- Ti dopant on the Hf site at the 180° (010) domain wall in orthorhombic Pca2_1 Hf0.5Zr0.5O2, tetragonal mode flipped at the wall with zero polar-layer shift (local Pbca stacking), (001)-layered cations, defect charge 0, located at (0, 0, 0) of the nonpolar prototype cell, areal defect density 1/(53 Å²): r2SCAN+rVV10 (remark: not checked against measurements) binding energy to the wall (positive if they attract) -0.004 eV, size of its energy difference between the two domains 0.000 eV